Within r2SCAN, Cl substituting for Ti at the coincidence interface of C54 TiSi2(001) with N-terminated TiN(111) (substituting on the most open Ti site, one solute atom per 1.38 nm², matched at 7:19 surface cells, rotated by 4.2°, TiN strained by -3.1% and -3.6%, with a the shortest axis and c the longest) (remark: not checked against measurements; an idealized interface, with no sites tried inside the TiN; the solute relaxes over 1 Å off that site) is found to have an energy change on moving the solute from a substitutional site in bulk TiSi2 to the segregation site of -1.63 eV.